rev-vdW-DF2//r²SCAN+rVV10 predicts that the reaction Al(NMe2)3* → Al vacancy + Al(NMe2)3(g) at a top Al atom (originally bonded to 5 F) on amorphous AlF3 (1.39 nm² cell) (remark: not checked against measurements; one site of one small amorphous model) has a desorption energy of the etch product of 3.74 eV.
RPBE//r²SCAN+rVV10 predicts that the reaction Al(hfac)* + 2 F* → Al vacancy + AlF2(hfac)(g) at a top Al atom (originally bonded to 3 O and 3 F) on fluorinated α-Al2O3(0001), θ(F) = 15.3 nm⁻² (cell area 1.37 nm²) (remark: not checked against measurements; a state may be metastable) has a desorption energy of the etch product of -0.95 eV.
HSE06-D3(BJ)//r²SCAN+rVV10 gives the reaction Hf* + 4 F* → Hf vacancy + HfF4(g) at a top Hf atom (originally bonded to 6 F) on amorphous HfF4 (cell area 1.39 nm²) (remark: not checked against measurements; one site of one small amorphous model) a desorption energy of the etch product of 2.72 eV.
r²SCAN+rVV10 predicts that the reaction Hf(NMe2)* + 3 Cl* → Hf vacancy + HfCl3(NMe2)(g) at a top Hf atom (originally bonded to 4 O and 3 Cl) on Cl-terminated m-HfO2(-111) (9.2 Cl nm⁻²) (cell area 1.31 nm²) (remark: not checked against measurements; includes the strain of a crowded layer; may include a rearrangement of the surface) has a desorption energy of the etch product of 1.77 eV.